Simulation summary

Within r2SCAN, GeSi<sub>2</sub> [R-3m, #166] is found to have an orientationally averaged coefficient of linear thermal expansion α<sub>L</sub> at 300 K from fully quasiharmonic r²SCAN calculations of 4.1 ppm/°C, an absolute ratio of negative- to positive-Grüneisen mode contributions to thermal expansion at 300 K, calculated with r²SCAN of 13 %, a lowest linear thermal expansion coefficient in any direction at 300 K (r2SCAN) of 3.9 ppm/°C, a highest linear thermal expansivity over all directions at 300 K from r2SCAN of 4.1 ppm/°C and a r2SCAN thermal expansion anisotropy α<sub>max</sub> − α<sub>min</sub> over the three axes at 300 K of 0.2 ppm/°C.

Within r2SCAN, BaSr<sub>3</sub>Eu<sub>2</sub>Mg<sub>2</sub>Si<sub>4</sub>O<sub>16</sub> [P2/c, #13] is found to have an E<sub>f</sub> of -3.24 eV per atom.